DFT results

According to r2SCAN+rVV10, HfO2:Nb,N (antipolar Pbca, Nb = 12.5% of cations, N = 6.25% of anions) (stress-free, Hf28Nb4O60N4 SQS supercell, one configuration) has a mean Bader charge of Nb of 2.75 e, a mean Bader charge of Hf of 2.72 e, a mean Bader charge of O of -1.35 e and a mean Bader charge of N of -1.54 e. At the r2SCAN+rVV10//rev-vdW-DF2 level, the reaction Ru(C6H6)(chd)* + O* → Ru(cyclo[CH2CHCHCHCHCH])(C6H6)* + OH* on Ru(0001) precovered with 5.0 O per nm² (1.59 nm² cell, chd: 1,3-cyclohexadiene) (remark: the same calculation in rev-vdW-DF2 missed its lab check on clean surfaces' barriers; the clean surface's cell may differ in width) shows an energy of the transition state less that on the clean surface, both relative to the gas of 0.46 eV. According to optB88-vdW//r2SCAN+rVV10, the reaction C6H6N* + H* → aniline at a full inhibitor layer of aniline (bound by aniline + OH* → C6H6N* + H2O; 2.7 per nm²) on amorphous TiO2 with 4.1 OH per nm² (1.46 nm² cell) (remark: r2SCAN+rVV10 missed its lab check on layers' densities and losses; one patch of a glass that a learned potential made) has an activation barrier of 0.49 eV, a reaction energy (to the adsorbed products) of -0.29 eV, a reaction energy (to the separated products) of 1.19 eV and a desorption energy of the gaseous product of 1.47 eV. According to HSE06 on r2SCAN geometries, an O atom (bonded to 1 In, 1 Ga and 2 Zn at 1.91 to 2.19 Å) in amorphous InGaZnO4 (a-InGaZnO4) (pristine structure from quench run 3) (remark: such values missed their lab check; a learned potential made the glass) has a quadrupole coupling C_Q of ¹⁷O of 2.56 MHz.